First-principles data

We ran r²SCAN on the (110) facet of antiperovskite Co<sub>3</sub>MgC (Pm-3m, No. 221) (terminated by half a layer of Co, with MgCoC beneath) and found that its direction-averaged surface stress (tensile positive) is 1.4 N/m.
When tetragonal FeYB (P4/nmm, No. 129) is calculated with r²SCAN+rVV10, the J<sub>s</sub> is 0.40 T and the spin polarization at E<sub>F</sub> is -33 %.
When Ge-site Mn in tetragonal BeGeN<sub>2</sub> (I-42d, No. 122) is calculated with r²SCAN with HSE06 band edges, the unpaired electron count at charge +1 is 2, the unpaired electron count at charge 0 is 3, the unpaired electron count at charge -1 is 4 and the unpaired electron count at charge -2 is 5.
When the (101) facet of tetragonal Si<sub>3</sub>C (P-4m2, No. 115) (SiC-terminated, with Si beneath and, on the other side, Si-terminated, with Si and SiC beneath) is calculated with r²SCAN, the average surface energy of the two slab faces is 0.76 J m⁻² and the average isotropic surface stress (positive = tensile) is 1.1 N/m.
We ran r²SCAN on the (111) facet of monoclinic RuNa<sub>2</sub>O<sub>3</sub> (C2/c, No. 15) (O-terminated, with O and Na<sub>3</sub>Ru beneath, from the bulk band edges) and found that its CBM depth below vacuum is 2.9 eV.
We ran r²SCAN on the (100) surface of TbNiGa (Pnma) (ending in half a plane of Tb over Tb) and found that its vacuum work function is 2.8 eV.
We ran r²SCAN on F on O's site next to a vacancy of Be in wurtzite BeO (P63mc) and found that its metastable (-2/-3) level relative to the valence band maximum is 7.68 eV.
When O-site F in orthorhombic Ga<sub>2</sub>ZnO<sub>4</sub> (Imma, No. 74) (Wyckoff position 8h (0, 0.01, 0.24)) is calculated with r²SCAN with HSE06 band edges, the (+1/0) level relative to the valence band maximum is 3.34 eV and the (+1/0) level's depth below the conduction band minimum is 0.03 eV.